{"formula": "aqueous conversion of [Zr(C2H4NO2)(OH)(H2O)4]²⁺ (pentagonal bipyramidal, singlet, ligand bound by 1 O on N and 1 carbonyl O, protonated at amide N) to [Zr(C2H4NO2)(OH)(H2O)5]²⁺ (dodecahedral, singlet, ligand bound by 1 O on N and 1 carbonyl O, protonated at amide N)", "case": "balanced by liquid water; ligand, in any protonation state: acetohydroxamate", "xc": "r2SCAN-D4/SMD//B3LYP-D4 with no outer waters", "remark": "not checked against measurements", "standard Gibbs energy change at 25 °C [kJ/mol]": 18.0}
{"formula": "aqueous conversion of [Ti(C5H7O2)2(H2O)2]²⁺ (octahedral, singlet, ligand bound by 4 carbonyl O) to [Ti(C5H7O2)2(H2O)3]²⁺ (capped trigonal prismatic, singlet, ligand bound by 4 carbonyl O)", "case": "balanced by liquid water; ligand, in any protonation state: acetylacetonate", "xc": "ωB97M-V/SMD//B3LYP-D4 with no outer waters", "remark": "not checked against measurements", "standard Gibbs energy change at 25 °C [kJ/mol]": 17.9}